| Crystal | Symmetry | Case | Functional | Remark | Result |
|---|---|---|---|---|---|
| Au2PdPt | P2/m, No. 10 | -1.5% strain applied along the [100] axis | GGA-PBEsol | - | strain energy 1.911 meV per atom; uniaxial tensile stress (negative in compression) -2.715 GPa |
| O9RuSr3TiZr | P3m1, No. 156 | -0.8% strain applied along the [0001] axis | MACE-MPA-0 (machine-learned potential) | - | strain energy 0.434 meV per atom; uniaxial tensile stress (negative in compression) -1.320 GPa |
| BaPbSn2O6 | Amm2 | +1.6% biaxial strain in the (001) plane | PET-OMat-S (machine-learned potential) | - | strain energy 5.914 meV per atom; ⟨σ∥⟩ (tension positive) 3.957 GPa |
| Cd2Pb8S5Te5 | Cm, No. 8 | -2% strain applied along the [100] axis | SevenNet-0 (machine-learned potential) | - | strain energy 0.741 meV per atom; uniaxial tensile stress (negative in compression) -0.881 GPa |
| wurtzite gallium nitride | P6_3mc, No. 186 | -2% strain applied along the [0001] axis | GGA-PBE | - | strain energy 4.907 meV per atom; uniaxial tensile stress (negative in compression) -6.641 GPa |
| Li6CS | P-6m2 | +1.5% biaxial strain in the (0001) plane | MACE-MPA-0 (machine-learned potential) | - | strain energy 1.953 meV per atom; ⟨σ∥⟩ (tension positive) 1.663 GPa |
| CeCu2GeSi | I4mm, No. 107 | biaxially strained by +1.6% in the (100) plane | PET-OMat-S (machine-learned potential) | - | strain energy 5.470 meV per atom; ⟨σ∥⟩ (tension positive) 3.130 GPa |
| tetragonal barium titanate | - | under biaxial strain of -3.6% in the (001) plane, other dimensions fixed | rigid-ion Morse (force field) | doubtful | strain energy 42.16 meV per atom; ⟨σ∥⟩ (tension positive) -16.18 GPa |